Simulation summary

Sn2Zr3CGe4 (Imm2, orthorhombic) by PET-OMAD-S (machine-learned potential) => E_form 0.29 eV atom⁻¹
ordered Cd0.5Hg0.5S0.5Te0.5 (P4/mmm, tetragonal) by r²SCAN => E_form -0.26 eV atom⁻¹
GaBNP (Cm, monoclinic) by PET-MAD-S 1.6 (machine-learned potential) => E_form -0.20 eV atom⁻¹
NiCu5Al2 (R-3m) by PET-OMat-S (machine-learned potential) => E_form -0.20 eV atom⁻¹
ordered Cr3Ga0.5Al0.5 (Pm-3, cubic) by LDA (remark: doubtful: it includes the strain energy of another functional's geometry) => E_form -0.08 eV atom⁻¹
TaFe6Si6 (P6/mmm, hexagonal) by PW91 (remark: not the ground state; doubtful: it includes the strain energy of another functional's geometry) => E_form -0.35 eV atom⁻¹
Sb2Se2Te (R3m) by LDA => E_form -0.20 eV atom⁻¹
scandium aluminate (ScAlO3) (R3c, rhombohedral) by LDA => E_form -3.69 eV atom⁻¹
Na3TaSb2O9 (P-3m1, trigonal) by LDA => E_form -2.18 eV atom⁻¹
NbMo4 (R-3m, rhombohedral) by LAK (remark: doubtful: it includes the strain energy of another functional's geometry) => E_form 0.41 eV atom⁻¹
NbSiC2 (P63mc, hexagonal) by PW91 => E_form 0.08 eV atom⁻¹
Sr2FeP3 (P21/c, monoclinic) by PBE => E_form -0.74 eV atom⁻¹
NiCoAl2 (P4/mmm) by PBE => E_form -0.62 eV atom⁻¹
Pb2Si3C5 (Cm) by r²SCAN+D3(BJ) (remark: doubtful: it includes the strain energy of another functional's geometry) => E_form 0.46 eV atom⁻¹
In4GaBSb6 (Cm, monoclinic) by LDA => E_form 0.08 eV atom⁻¹
BaSrAs (Imm2, orthorhombic) by MACE-MPA-0 (machine-learned potential) => E_form -0.81 eV atom⁻¹
V4TiCN4 (P3m1) by PBE => E_form -0.99 eV atom⁻¹
Mn3Co6Ga2Si (I4/mmm) by MACE-MPA-0 (machine-learned potential) => E_form -0.32 eV atom⁻¹
Ga2CO (R-3m, rhombohedral) by LDA (remark: doubtful: it includes the strain energy of another functional's geometry) => E_form -0.33 eV atom⁻¹
TaCrAlC (P63mc, hexagonal) by r²SCAN => E_form -0.29 eV atom⁻¹
ordered Nb0.5Ta0.5C (P4/mmm, tetragonal) by PET-OMAD-S (machine-learned potential) => E_form -0.66 eV atom⁻¹
Al6N5P (Cm, monoclinic) by r²SCAN => E_form -1.33 eV atom⁻¹
LiGaSe2 (Pna21) by r²SCAN => E_form -1.07 eV atom⁻¹
Ge2SnTiO6 (R3m) by PBEsol => E_form -1.84 eV atom⁻¹
OsC2 (Pmmn, orthorhombic) by SCAN (remark: doubtful: it includes the strain energy of another functional's geometry) => E_form 1.01 eV atom⁻¹
Na2Li2TeSe (R3m) by PBE => E_form -1.01 eV atom⁻¹
ordered Sn0.25Ge0.25Si0.5O2 (Pmmm, orthorhombic) by PBEsol => E_form -2.14 eV atom⁻¹
Ag2PbGeS4 (C2/m, monoclinic) by revPBE (remark: doubtful: it includes the strain energy of another functional's geometry) => E_form -0.10 eV atom⁻¹; vs observed: Ag2PbGeS4 (phase not stated): formation enthalpy = -303.6 kJ/mol, or -0.3933 eV/atom (298 K, saturated solid solution based on the compound, extrapolated from 240-290 C, EMF)
In2NP (R3m, rhombohedral) by LDA => E_form -0.03 eV atom⁻¹
ordered Zr0.5Hf0.5Si (Pmmn, orthorhombic) by LDA => E_form -0.59 eV atom⁻¹
GaSbTe3 (Immm) by r²SCAN (remark: doubtful: it includes the strain energy of another functional's geometry) => E_form -0.08 eV atom⁻¹
ordered Cs0.5Rb1.5CoO2 (P-1, triclinic) by PBE+U => E_form -1.40 eV atom⁻¹